Computed values

Crystal & Symmetry & Theory & Theoretical density [g/cm3] & Mean nearest-neighbour distance [Å] & Unit cell dimension a [Å] & b-axis lattice constant [Å] & Unit cell dimension c [Å] & Angle β between the conventional lattice vectors a and c [deg] \\
\hline
monoclinic ordered Mg$_{0.5}$Cd$_{0.125}$Hg$_{0.125}$Zn$_{0.25}$Se & Pm & hybrid DFT (HSE06) & 4.646 & 2.547 & 7.262 & 4.195 & 13.97 & 99.99 \\